First-principles data

Compound	Symmetry	Case	Method	d_min(Rh–Te), q = 0 [Å]	Rh displacement from the ideal lattice site, charge state 0 [Å]
rhombohedral Sb2Te3	R-3m	Rh on Sb's site	DFT-HSE06	2.67	0.33